Computed values

r2SCAN run on K2NaGaH6 (Fm-3m, cubic) (remark: doubtful: the cell and its end members may not have kept one structure) finished: energy of mixing from K3GaH6 and Na3GaH6 in the Fm-3m structure = -74.63 meV/atom
HSE06 run on Cu2ZnSnS4 (P-42c, tetragonal), neutral vacancy on the Sn sublattice (V_Sn), supercell of 32 atoms (remark: doubtful: the run may have ended in a false, metastable or unconverged electronic or spin state) finished: calculated widest gap near the Fermi level = 0.980 eV, calculated gap between filled and empty levels = 0.000 eV